a fit to the RPA's screening (on r²SCAN's bands) gives PbBi₆O₈(SO₄)₃ [P-1, triclinic] a screening wave vector of 1.34 Å⁻¹. a fit to the RPA's screening (on r²SCAN's bands) predicts that ordered Bi₂Se₁.₅S₁.₅ [Pmc2₁, orthorhombic] has a screening wave vector of 1.20 Å⁻¹. a fit to the RPA's screening (on r²SCAN's bands) predicts that MgSnO₃ [P2₁/c, monoclinic] has a screening wave vector of 1.43 Å⁻¹. a fit to the RPA's screening (on r²SCAN's bands) gives Ca₇Pb₂Ge₇F₄₈ [R3, rhombohedral] a screening wave vector of 1.38 Å⁻¹. a fit to the RPA's screening (on r²SCAN's bands) gives BiAsO4 [I41/a] a screening wave vector of 1.37 Å⁻¹. a fit to the RPA's screening (on r²SCAN's bands) predicts that HfGeSe₃ [R-3, rhombohedral] has a screening wave vector of 1.22 Å⁻¹. a fit to the RPA's screening (on r²SCAN's bands) predicts that ordered Mg₀.₂₅Cd₀.₂₅Zn₀.₅BeTe₂ [P-4, tetragonal] has a screening wave vector of 1.17 Å⁻¹. a fit to the RPA's screening (on r²SCAN's bands) predicts that NaCdAs₇O₁₈ [R3m, rhombohedral] has a screening wave vector of 1.42 Å⁻¹. a fit to the RPA's screening (on r²SCAN's bands) gives orthorhombic LiInSe₂ a screening wave vector of 1.15 Å⁻¹. a fit to the RPA's screening (on r²SCAN's bands) predicts that ordered Cd₀.₇₅Zn₀.₂₅O [R-3m, rhombohedral] has a screening wave vector of 1.45 Å⁻¹. a fit to the RPA's screening (on r²SCAN's bands) gives LiSr₂Mg₂AlN₄ [P2₁/m, monoclinic] a screening wave vector of 1.31 Å⁻¹. a fit to the RPA's screening (on r²SCAN's bands) gives Lu2Sc2O4(OH)2Se [R-3m] a screening wave vector of 1.40 Å⁻¹. a fit to the RPA's screening (on r²SCAN's bands) predicts that MgO [P6₃/mmc, hexagonal] has a screening wave vector of 1.46 Å⁻¹. a fit to the RPA's screening (on r²SCAN's bands) predicts that ZnWO4 [P2/c] has a screening wave vector of 1.45 Å⁻¹. a fit to the RPA's screening (on r²SCAN's bands) gives SrPbIn₂Ge₈N₁₄ [P-4, tetragonal] a screening wave vector of 1.39 Å⁻¹. a fit to the RPA's screening (on r²SCAN's bands) gives Zn₅O₄F₂ [Pnnm, orthorhombic] a screening wave vector of 1.39 Å⁻¹. a fit to the RPA's screening (on r²SCAN's bands) gives Cs2BeSiTe4 [C2] a screening wave vector of 1.11 Å⁻¹. a fit to the RPA's screening (on r²SCAN's bands) predicts that Bi2CdS4 [Fd-3m] has a screening wave vector of 1.20 Å⁻¹. a fit to the RPA's screening (on r²SCAN's bands) gives AgInSi₂As₄ [I-4, tetragonal] a screening wave vector of 1.20 Å⁻¹. a fit to the RPA's screening (on r²SCAN's bands) predicts that Li3Ca2PN4 [P21/m] has a screening wave vector of 1.36 Å⁻¹. a fit to the RPA's screening (on r²SCAN's bands) predicts that Ta2IrPtGaGe [R3m] has a screening wave vector of 1.42 Å⁻¹. a fit to the RPA's screening (on r²SCAN's bands) predicts that Ba₃PbSn₄O₁₂ [P4mm, tetragonal] has a screening wave vector of 1.41 Å⁻¹. a fit to the RPA's screening (on r²SCAN's bands) gives LiSrAlN2 [P21/c] a screening wave vector of 1.33 Å⁻¹. a fit to the RPA's screening (on r²SCAN's bands) predicts that Ca₃BiI₃ [Pm-3m, cubic] has a screening wave vector of 1.13 Å⁻¹.